First-principles data

r²SCAN+rVV10 gives P6<sub>3</sub>/mmc InGaO<sub>3</sub> (11-20) covered by Pm-3m NiAl (110) a shortest distance across of 1.79 Å and an interface dipole of 1.08 eV.
r²SCAN+rVV10 predicts that RuAl (110)/SnO (001) (litharge type) (remark: this method failed its lab check) has a work of separation of 1.61 J/m², a work of adhesion (at most twice the metal's surface energy) of 1.61 J/m² and a contact angle of 114 degrees.